Simulation summary

Formula; Space group; System; Theory; (0/+2) level relative to the valence band maximum [eV]; (0/+2) level's depth below the conduction band minimum [eV]; (-2/0) level relative to the valence band maximum [eV]; (-2/0) level's depth below the conduction band minimum [eV]
monoclinic Sn(SeO3)2; P21/c, #14; native oxygen interstitial; r²SCAN with HSE06 band edges; 0.27; 4.68; 3.41; 1.54